Simulation summary

| Crystal | Space group | Theory | Result |
|---|---|---|---|
| Ba2FeRhO6 | Fm-3m | r2SCAN+U | interband ε2 at 3 eV 4.3; interband ε2 at 5 eV 2.9 |
| LaZn3Ti4O12 | Im-3 | r2SCAN+U | La 5d PDOS at EF (states/eV/La atom) 0.018; La 4f PDOS at EF (states/eV/La atom) 0.046; Zn 3d PDOS at EF (states/eV/Zn atom) 0.001; Ti 3d PDOS at EF (states/eV/Ti atom) 0.59; O 2p PDOS at EF (states/eV/O atom) 0.027 |